Simulation summary

Crystal, Case, Theory, Remark, Result
Si-Ge bond oxidation in an aqueous medium with HO2⁻ as the oxidant (SiGe represented by a SiH(OH)2-GeH3 cluster), "+3 explicit H₂O, c(etchant) = 1 mol/L, stepwise oxidation, alternative to the most favorable path found", LC-ωPBE-D3(BJ)/SMD//B3LYP-D4, this method missed its lab check; ωB97M-V's barriers for Ge and SiGe are far above those from measured etch rates, Gibbs energy of activation at 25 °C taken as the largest increase from the reactants or any preceding minimum 58.9 kJ mol⁻¹
HF attack on a Si(OSiH3)2(OCH3)-OSiH3 cluster representing SiO2 with Si–O bond rupture in aqueous medium, "3 additional explicit water molecules, 1 M etchant, associative mechanism", r²SCAN-D4/SMD//B3LYP-D4, this method missed its lab check, Gibbs energy of activation at 25 °C taken as the largest increase from the reactants or any preceding minimum 58.8 kJ mol⁻¹; per-bond log10 TST rate (rate in s⁻¹) for 1 M etchant at T = 25 °C 2.5